DFT results

| Compound | Space group | Method | Result |
|---|---|---|---|
| ZnNi₉O₁₀ | P-1, #2 | r²SCAN+U | minimum nickel–oxygen bond distance d_min 2.08 Å; minimum zinc–oxygen bond distance d_min 2.11 Å |
| Fe₂P | P-62m, #189 | r2SCAN | minimum iron–phosphorus bond distance d_min 2.18 Å |
| Sr₂TcO₄ | I4/mmm, #139 | r2SCAN | minimum technetium–oxygen bond distance d_min 1.96 Å; minimum strontium–oxygen bond distance d_min 2.43 Å |
| γ-N | - | r²SCAN+rVV10 | N–N nearest-neighbor distance 1.09 Å |
| Cs₃Sr₂PaS₆ | C2/m, #12 | r²SCAN+rVV10 | minimum protactinium–sulfur bond distance d_min 2.67 Å; minimum strontium–sulfur bond distance d_min 2.99 Å; minimum cesium–sulfur bond distance d_min 3.43 Å |
| ScOF | P2₁/c, #14 | r2SCAN | minimum scandium–oxygen bond distance d_min 1.97 Å; minimum scandium–fluorine bond distance d_min 2.16 Å |
| MgZnPtO₄ | Imma, #74 | r2SCAN | minimum zinc–oxygen bond distance d_min 1.92 Å; minimum platinum–oxygen bond distance d_min 2.03 Å; minimum magnesium–oxygen bond distance d_min 2.04 Å |
| Ca5Se4S | Immm | r²SCAN+rVV10 | minimum calcium–sulfur bond distance d_min 2.87 Å; minimum calcium–selenium bond distance d_min 2.92 Å |
| SrRuIrO₆ | P312, #149 | r2SCAN | minimum ruthenium–oxygen bond distance d_min 1.94 Å; minimum iridium–oxygen bond distance d_min 1.95 Å; minimum strontium–oxygen bond distance d_min 2.54 Å |
| MgCdZn₂O₄ | I-42m, #121 | r2SCAN | minimum magnesium–oxygen bond distance d_min 1.96 Å; minimum zinc–oxygen bond distance d_min 1.99 Å; minimum cadmium–oxygen bond distance d_min 2.18 Å |
| KFeCl₃ | Pnma, #62 | r²SCAN+U | minimum iron–chlorine bond distance d_min 2.36 Å; minimum potassium–chlorine bond distance d_min 3.20 Å |
| 8H-ZnS | - | r2SCAN | minimum zinc–sulfur bond distance d_min 2.33 Å |
| MgZnSeS | P3m1, #156 | r2SCAN | minimum zinc–sulfur bond distance d_min 2.34 Å; minimum magnesium–sulfur bond distance d_min 2.44 Å; minimum zinc–selenium bond distance d_min 2.46 Å |
| Sr2NiRhO6 | I4/m | r²SCAN+U | minimum rhodium–oxygen bond distance d_min 1.92 Å; minimum nickel–oxygen bond distance d_min 2.01 Å; minimum strontium–oxygen bond distance d_min 2.57 Å |
| defect chalcopyrite HgIn₂Se₄ | - | r²SCAN+rVV10 | minimum indium–selenium bond distance d_min 2.60 Å; minimum mercury–selenium bond distance d_min 2.67 Å |
| Bi₃NbO₇ | C222₁, #20 | r2SCAN | minimum niobium–oxygen bond distance d_min 1.91 Å; minimum bismuth–oxygen bond distance d_min 2.23 Å |
| KDy(CO₃)₂ | C2/c, #15 | r2SCAN | minimum carbon–oxygen bond distance d_min 1.26 Å; minimum dysprosium–oxygen bond distance d_min 2.27 Å; minimum potassium–oxygen bond distance d_min 2.78 Å |
| Ho₂Mo₂C₃ | C2/m, #12 | r2SCAN | minimum molybdenum–carbon bond distance d_min 2.05 Å; minimum holmium–carbon bond distance d_min 2.43 Å |
| Hg2SnGeAs4 | I-4 | r²SCAN+rVV10 | minimum germanium–arsenic bond distance d_min 2.45 Å; minimum tin–arsenic bond distance d_min 2.62 Å; minimum mercury–arsenic bond distance d_min 2.63 Å |
| BaSr₂Hf₂O₇ | I4/mmm, #139 | r2SCAN | minimum hafnium–oxygen bond distance d_min 2.05 Å; minimum strontium–oxygen bond distance d_min 2.40 Å; minimum barium–oxygen bond distance d_min 2.93 Å |
| CaZrGe₂O₇ | C2, #5 | r2SCAN | minimum germanium–oxygen bond distance d_min 1.73 Å; minimum zirconium–oxygen bond distance d_min 2.07 Å; minimum calcium–oxygen bond distance d_min 2.28 Å |
| FeRuO4 | P21/c | r²SCAN+U | minimum ruthenium–oxygen bond distance d_min 1.92 Å; minimum iron–oxygen bond distance d_min 1.97 Å |
| RhAsO4 | I41md | r2SCAN | minimum arsenic–oxygen bond distance d_min 1.80 Å; minimum rhodium–oxygen bond distance d_min 1.96 Å |
| TlSe-type TlS | - | r²SCAN+rVV10 | minimum thallium–sulfur bond distance d_min 2.57 Å |
| Zr₄SiN₂ | Cmcm, #63 | r2SCAN | minimum zirconium–nitrogen bond distance d_min 2.23 Å; minimum zirconium–silicon bond distance d_min 2.63 Å |
| BaP₃ | P2₁/c, #14 | r²SCAN+rVV10 | P–P nearest-neighbor distance 2.18 Å; minimum barium–phosphorus bond distance d_min 3.26 Å |
| MnPO₄ | Pnma, #62 | r²SCAN+U | minimum phosphorus–oxygen bond distance d_min 1.53 Å; minimum manganese–oxygen bond distance d_min 1.86 Å |
| Sc₄TiN₅ | I4/mmm, #139 | r2SCAN | minimum titanium–nitrogen bond distance d_min 2.11 Å; minimum scandium–nitrogen bond distance d_min 2.17 Å |
| In3AsP2 | Cc | r²SCAN+rVV10 | minimum indium–phosphorus bond distance d_min 2.55 Å; minimum indium–arsenic bond distance d_min 2.62 Å |
| BaSnSi₂O₆ | Cmcm, #63 | r2SCAN | minimum silicon–oxygen bond distance d_min 1.61 Å; minimum tin–oxygen bond distance d_min 2.22 Å; minimum barium–oxygen bond distance d_min 2.81 Å |
| cubic perovskite RbMgF₃ | Pm-3m, #221 | r2SCAN | minimum magnesium–fluorine bond distance d_min 2.03 Å; minimum rubidium–fluorine bond distance d_min 2.87 Å |
| SrO₃ | Aea2, #41 | r2SCAN | O–O nearest-neighbor distance 1.45 Å; minimum strontium–oxygen bond distance d_min 2.51 Å |